Calculated properties

formula & theory & remark & result \\
\hline
amorphous 60HfO$_{2}$–21SrO–10TiO$_{2}$–9ZrO$_{2}$ (mol%) & r2SCAN+rVV10 & a learned potential made the glass & density 7.384 g/cm³; Young's modulus 115 GPa; mean coordination of the cations 6.29; mean bond length 2.201 Å; formation energy -3.64 eV/atom \\
amorphous 81ZrO$_{2}$–19Ta$_{2}$O$_{5}$ (mol%) & r2SCAN+rVV10 & a learned potential made the glass & density 6.499 g/cm³; Young's modulus 134 GPa; mean coordination of the cations 6.37; mean bond length 2.093 Å; formation energy -3.44 eV/atom \\
amorphous 72.3ZrO$_{2}$–13.8TiO$_{2}$–6.4Al$_{2}$O$_{3}$–7.4HfO$_{2}$ (mol%) & r2SCAN+rVV10 & a learned potential made the glass & density 5.469 g/cm³; Young's modulus 139 GPa; mean coordination of the cations 6.31; mean bond length 2.085 Å; formation energy -3.57 eV/atom \\
amorphous As$_{43}$Sb$_{18}$Se$_{39}$ & r2SCAN+rVV10 & a learned potential made the glass & density 4.941 g/cm³; Young's modulus 20.3 GPa; mean coordination 2.66; mean bond length 2.546 Å; formation energy -0.0260 eV/atom \\
amorphous Ge$_{13}$Te$_{60}$S$_{27}$ & r2SCAN+rVV10 & a learned potential made the glass & density 4.736 g/cm³; Young's modulus 17.5 GPa; mean coordination 2.40; mean bond length 2.569 Å; formation energy -0.0233 eV/atom \\
amorphous Sb30Ge15Te55 & r2SCAN+rVV10 & a learned potential made the glass & density 5.834 g/cm³; Young's modulus 24.7 GPa; mean coordination 2.79; mean bond length 2.840 Å; formation energy 0.0256 eV/atom \\
amorphous W72Hf28 & r2SCAN meta-GGA & a learned potential made the glass & density 16.85 g/cm³; mean coordination 12.8; mean bond length 2.965 Å; formation energy 0.277 eV/atom \\
amorphous 95.3SiO$_{2}$–4.7La$_{2}$O$_{3}$ (mol%) & r2SCAN+rVV10 & a learned potential made the glass & density 2.672 g/cm³; Young's modulus 69.0 GPa; mean coordination of the cations 4.15; mean bond length 1.725 Å; formation energy -3.02 eV/atom \\
amorphous 67.1SiO$_{2}$–17.6B$_{2}$O$_{3}$–15.3CaO (mol%) & r2SCAN+rVV10 & a learned potential made the glass & density 2.264 g/cm³; Young's modulus 50.9 GPa; mean coordination of the cations 4.01; mean bond length 1.719 Å; formation energy -2.89 eV/atom \\
amorphous Ge49Si14Te37 & r2SCAN+rVV10 & a learned potential made the glass & density 5.035 g/cm³; Young's modulus 41.7 GPa; mean coordination 3.26; mean bond length 2.556 Å; formation energy 0.0944 eV/atom \\
amorphous 63.9SiO$_{2}$–19Al$_{2}$O$_{3}$–17Y$_{2}$O$_{3}$ (mol%) & a learned potential & - & density 3.183 g/cm³; number density 74.09 atoms/nm³; mean coordination of the cations 4.709 \\
amorphous Si$_{23}$Te$_{51}$Se$_{26}$ & r2SCAN+rVV10 & a learned potential made the glass & density 4.479 g/cm³; Young's modulus 16.3 GPa; mean coordination 2.50; mean bond length 2.503 Å; formation energy -0.117 eV/atom \\
amorphous 30.7Al$_{2}$O$_{3}$–39.2TiO$_{2}$–19.6HfO$_{2}$–10.5SiO$_{2}$ (mol%) & r2SCAN+rVV10 & a learned potential made the glass & density 4.498 g/cm³; Young's modulus 148 GPa; mean coordination of the cations 5.23; mean bond length 1.903 Å; formation energy -3.30 eV/atom \\
amorphous 57.1SiO$_{2}$–25.7Al$_{2}$O$_{3}$–17.1Ta$_{2}$O$_{5}$ (mol%) & a learned potential & - & density 3.672 g/cm³; number density 68.11 atoms/nm³; mean coordination of the cations 4.358 \\
amorphous 66.7SnO$_{2}$–30.8GeO$_{2}$–2.6Ga$_{2}$O$_{3}$ (mol%) & r2SCAN+rVV10 & a learned potential made the glass & density 5.861 g/cm³; Young's modulus 98.0 GPa; mean coordination of the cations 5.40; mean bond length 1.993 Å; formation energy -1.72 eV/atom \\
amorphous Ge$_{21}$S$_{79}$ & r2SCAN+rVV10 & a learned potential made the glass & density 2.438 g/cm³; Young's modulus 10.4 GPa; mean coordination 2.42; mean bond length 2.183 Å; formation energy -0.154 eV/atom \\